Calculations on hexagonal AlGaK2Si2 (P-6m2) with r2SCAN+rVV10 yield a main component V$_{zz}$ of the aluminum EFG tensor of 5.51 10²¹ V/m², an EFG asymmetry parameter η at Al of 0.00, a highest nuclear quadrupole resonance frequency of ²⁷Al of 5.86 MHz and a C$_{Q}$(²⁷Al) of 19.55 MHz.